We ran r2SCAN on GaHgIr2 [P4_2/mmc] and found that its formation enthalpy is 0.1 eV atom⁻¹.